NaLaTi2O6 [No. 123], -1.6% uniaxial strain along [110] by HSEsol => theoretical bandgap energy 3.41 eV
IrCo6Pt [No. 187] by PBEsol+SOC => N(E) within ~0.2 eV of E_F 1.049 states/eV per atom, largest single-site spin moment (m_max) 1.608 μ_B, max. abs. orbital moment on a single atom 0.082 μ_B
CSi4 [No. 44], +3% biaxial strain in the (001) plane by r²SCAN (remark: doubtful: the k-mesh, or the interpolation on it, may be too coarse) => N(E) within ~0.2 eV of E_F 0.036 states/eV per atom
SrPtF6 [Fm-3m], +3% biaxial strain in the (001) plane by SevenNet-0 (machine-learned potential) => cell volume per atom 22.1 Å³ per atom
C10H10O4Se2 [No. 2], on the lattice of C10H10O4S2 by r²SCAN+rVV10 => theoretical bandgap energy 2.89 eV
FeC6Ge2N6 [No. 147] by DD-RSH-CAM (remark: doubtful: the cell's symmetry or starting geometry may have kept it from a lower structure) => theoretical E_g^dir 6.676 eV
Au2ZnSiSe4 [No. 31], -3% uniaxial strain along [001] by PBEsol => electron effective mass 0.22 mₑ
Ag4InSn2Sb [Pmm2] by r²SCAN (remark: doubtful: it relaxed to a cell whose proportions differ from the given one's by over 8%) => E_form 0.11 eV atom⁻¹
SrBiFeSnO6 [R3] by HSE06 (remark: not the ground state) => Voigt–Reuss–Hill shear modulus 69.52 GPa, E_Hill 179.0 GPa, single-crystal elastic constant C11 256.0 GPa, single-crystal elastic constant C12 125.5 GPa, single-crystal elastic constant C13 75.29 GPa, single-crystal elastic constant C33 215.9 GPa
Ba3N [No. 67] by HSE06 => cell volume per atom 47.0 Å³ per atom
CaH2 [No. 129] by LDA => bulk modulus 50 GPa
C8H9NOS [No. 2], at 3 GPa by rVV10 (remark: doubtful) => electron effective mass 2.66 mₑ
CdSnO2 [Pmn21] by PBEsol => cell volume per atom 15.3 Å³ per atom
CuPt-ordered InAs0.5Sb0.5 by LDA (VWN) => N(E) within ~0.2 eV of E_F 0.049 states/eV per atom
LaIr2Zn2 [No. 139] by HSE06 => N(E) within ~0.2 eV of E_F 0.310 states/eV per atom, Voigt–Reuss–Hill shear modulus 35.78 GPa, E_Hill 97.42 GPa, single-crystal elastic constant C11 182.1 GPa, single-crystal elastic constant C12 79.76 GPa, single-crystal elastic constant C13 85.52 GPa
gamma′-Ni3Al [No. 221], +1.6% uniaxial strain along [111], other dimensions held by HSE06 => total magnetic moment per atom 0.30 μ_B/atom; vs measured: unstrained Ni3Al (Pm-3m): saturation moment per atom = 0.0563 μB (magnetization measurement)
K6ZnCdH10 [I-42m], -2% biaxial strain in the (001) plane by r²SCAN => electron effective mass 0.60 mₑ
Zr6ZnBi2 [No. 189] by PBEsol (remark: without LO-TO splitting) => highest optical phonon frequency at Γ 253 cm⁻¹
La2Te2HF [No. 187] by PBEsol => minimum optical phonon frequency ω_min at the Γ point (imaginary modes negative) 82.58 cm⁻¹, mean clamped-ion dielectric constant 8.988, zero-frequency electronic refractive index (directional average) 2.998
MgVO3 [No. 63], -3% biaxial strain in the (010) plane by DSH => total magnetic moment per atom 0.20 μ_B/atom
In2Al2BP5 [Cm] by PET-MAD-S 1.6 (machine-learned potential) => minimum optical phonon frequency ω_min at the Γ point (imaginary modes negative) 64.15 cm⁻¹
Ca2N2Br [C2/c], +1% biaxial strain in the (010) plane, other dimensions held by r²SCAN => E_strained − E_unstrained 1.208 meV atom⁻¹, average of the two in-plane principal stresses (tension taken as positive) 1.277 GPa
NpAsSe [No. 129] by PBEsol+SOC => N(E) within ~0.2 eV of E_F 1.799 states/eV per atom, largest single-site spin moment (m_max) 3.159 μ_B, max. abs. orbital moment on a single atom 2.886 μ_B
Sc6HfGeN [No. 216] by r²SCAN => N(E) within ~0.2 eV of E_F 0.987 states/eV per atom
TaW5Cr [No. 42] by PBEsol => E_form 0.02 eV atom⁻¹
Sr3Ta2HfO9 [No. 164] by TM => N(E) within ~0.4 eV of E_F 0.215 states/eV per atom
BaPtS3 [No. 194] by r²SCAN => theoretical density 5.971 g/cm^3, mean nearest-neighbour distance 2.587 Å, lattice parameter a 6.679 Å, cell length c 6.171 Å, Pt-site bond length averaged over the 6 nearest neighbours 2.399 Å
Ti4CrC2N3 [R3m] by PBEsol => cell volume per atom 9.4 Å³ per atom
HfCoNiSi2 [No. 66], +1.2% biaxial strain in the (001) plane by AM05 => N(E) within ~0.2 eV of E_F 0.601 states/eV per atom
VAlO3 [No. 194] by PBEsol => cell volume per atom 9.6 Å³ per atom
In3Ga4AlP8 [Pm] by LDA => cell volume per atom 21.6 Å³ per atom
NiO [P3m1] by PBEsol => total magnetic moment per atom 0.85 μ_B/atom